compound, symmetry, system, theory, result, expt.
CuF2, Pbca, +1% uniaxial strain along [100], r²SCAN+D3(BJ), lattice parameter along the a axis 4.711 Å; lattice parameter b 5.042 Å; ρ_calc 5.207 g/cc; average nearest-neighbor distance 1.901 Å; shortest F nearest-neighbour distance 1.901 Å; longest F bond length in the first coordination shell 1.908 Å, unstrained CuF2 (P21/c): density 4.85 g/cm³
monoclinic ordered GeS₀.₂Te₀.₈, Cm, +2.4% (001) biaxial strain, r²SCAN, lattice parameter along the a axis 7.928 Å; lattice parameter b 4.220 Å; cell length c 16.50 Å; ρ_calc 5.482 g/cc; average nearest-neighbor distance 2.687 Å; shortest Te nearest-neighbour distance 2.776 Å, -
trigonal ordered W₀.₂₅Mo₀.₇₅S₁.₇₅Se₀.₂₅, P3m1, -1.5% strain applied along the [11̄00] axis, PBE+D3(BJ), lattice parameter along the a axis 3.132 Å; cell length c 24.38 Å; ρ_calc 6.157 g/cc; average nearest-neighbor distance 2.400 Å; shortest S nearest-neighbour distance 2.383 Å; longest S bond length in the first coordination shell 2.410 Å, -
orthorhombic CsMnCoF₅, Imma, -, PBE+U, lattice parameter along the a axis 6.689 Å; lattice parameter b 7.811 Å; cell length c 10.84 Å, -